Simulation summary

Q: What does r²SCAN+rVV10 with HSE06 band edges give for a Fm$\bar{3}$m TiC(100)/P6$_{3}$/mmc MnTe(11$\bar{2}$0) Schottky contact (remark: this method failed a lab check: a barrier's change between two metals on one substrate)?
A: The n-SBH is 0.552 eV and the p-SBH is 0.513 eV.

Task: estimate the r²SCAN+rVV10 result for the Fm$\bar{3}$m LiF(100)/P$\bar{4}$m2 AlGaAs$_{2}$(001) [zincblende (100)] interface.
Answer: work of separation (WoS) 0.347 J/m2, d$_{min}$ (film–substrate) 2.20 angstrom and dipole-induced potential shift at the interface -1.58 eV

Task: estimate the r²SCAN+rVV10 result for the Fm$\bar{3}$m NiSi$_{2}$(111)/Ia$\bar{3}$ Sc$_{2}$O$_{3}$(110) interface (remark: this method failed a lab check: work of separation).
Answer: work of separation (WoS) 1.28 J/m2

Task: estimate the r2SCAN result for ErSi deposited on CdS(0001).
Answer: interface energy per unit area -1.51 J/m2

Task: estimate the r²SCAN+rVV10 result for the R$\bar{3}$m NaHoS$_{2}$(10$\bar{1}$4)/F$\bar{4}$3m GaAs(100) interface.
Answer: work of separation (WoS) 0.830 J/m2, d$_{min}$ (film–substrate) 2.49 angstrom and dipole-induced potential shift at the interface -1.24 eV

Task: estimate the r²SCAN with HSE06 band edges result for Al on Si(111).
Answer: n-SBH 0.519 eV and p-SBH 0.600 eV
Experimentally, Al on Si has a Schottky barrier for electrons of 0.72 eV (typical value, n-type) and a Schottky barrier for holes of 0.58 eV (film, p-type, epitaxial metal layer).

Task: estimate the r²SCAN+rVV10 with HSE06 band edges result for a P$\bar{6}$m2 NbN(10$\bar{1}$0)/P2$_{1}$2$_{1}$2$_{1}$ BaSiO$_{3}$(001) Schottky contact (remark: this method failed a lab check: a barrier's change between two metals on one substrate).
Answer: n-SBH 2.93 eV and p-SBH 3.53 eV

Task: estimate the r²SCAN+rVV10 result for the Fm$\bar{3}$m ZrO$_{2}$(110)/F$\bar{4}$3m InP(110) interface.
Answer: work of separation (WoS) 0.781 J/m2, d$_{min}$ (film–substrate) 2.08 angstrom and dipole-induced potential shift at the interface -1.61 eV